DFT results

r2SCAN+rVV10 gives Cu3Sn(100) on a rhombohedral LaAlO3(0001) substrate a shortest interfacial contact distance of 2.29 Å and an interfacial dipole of 1.63 eV.